DFT results

## CdKRbI4 in P2_1/m
r2SCAN+rVV10 results
nearest-neighbour Cd–I distance: 2.78 Å
nearest-neighbour K–I distance: 3.51 Å
nearest-neighbour Rb–I distance: 3.60 Å

## CuGeO3 (copper metagermanate) in P-1
r2SCAN+U results
nearest-neighbour Ge–O distance: 1.71 Å
nearest-neighbour Cu–O distance: 1.90 Å

## Tl2KBS3 in P2_1/m
r2SCAN+rVV10 results
nearest-neighbour B–S distance: 1.81 Å
nearest-neighbour Tl–S distance: 2.99 Å
nearest-neighbour K–B distance: 3.19 Å

## Fe6Co2Sr7BaO24 in Amm2
r2SCAN+U results
nearest-neighbour Fe–O distance: 1.88 Å
nearest-neighbour Co–O distance: 1.91 Å
nearest-neighbour Sr–O distance: 2.68 Å
nearest-neighbour Ba–O distance: 2.77 Å

## Sn3Ag4Ba2Ge in P-4m2
DFT-r2SCAN results
nearest-neighbour Ag–Ge distance: 2.79 Å
nearest-neighbour Ag–Sn distance: 2.79 Å
nearest-neighbour Ba–Ag distance: 3.66 Å

## NiAgCl4 in P2/m
r2SCAN+U+rVV10 results
nearest-neighbour Ni–Cl distance: 2.39 Å
nearest-neighbour Ag–Cl distance: 2.49 Å

## K4IO6 in R-3c
DFT-r2SCAN results
nearest-neighbour I–O distance: 1.89 Å
nearest-neighbour K–O distance: 2.66 Å

## AlPtCu2 in I-4m2
DFT-r2SCAN results
nearest-neighbour Cu–Al distance: 2.63 Å
nearest-neighbour spacing d(Cu–Cu): 2.63 Å
nearest-neighbour Cu–Pt distance: 2.63 Å